Calculated properties

- Bi1 Ge1 Sb1 Te4, free-standing 2D crystal: GGA-PBE cell parameter a 4.324 Å, vertical distance between the top and bottom atoms 10.96 Å